rev-vdW-DF2 gives the reaction Sc(Me-amd)3(g) + SiH4(g) → ScSi(s) + 3 C2H2(g) + 6 HCN(g) + 19/2 H2(g) (Me-amd: N,N'-dimethylacetamidinate) (remark: this method missed its lab check, putting depositions too far uphill) an electronic energy of reaction of 20.89 eV, a Gibbs reaction energy at 200 °C, all gases at 1 bar each of 7.56 eV, a Gibbs reaction energy at 300 °C, all gases at 1 bar each of 5.27 eV and a Gibbs reaction energy at 400 °C, all gases at 1 bar each of 2.97 eV. RPBE//rev-vdW-DF2 gives the net reaction WCl6(gas) + 3 CH3CH(CH3)OH(gas) → W(solid) + 3 CH3C(CH3)O(gas) + 6 HCl(gas) (remark: this method missed its lab check, putting depositions too far uphill) an electronic energy of reaction of 2.52 eV, a Gibbs reaction energy at 200 °C, all gases at 1 bar each of -1.88 eV, a Gibbs reaction energy at 300 °C, all gases at 1 bar each of -2.64 eV and a Gibbs reaction energy at 400 °C, all gases at 1 bar each of -3.41 eV.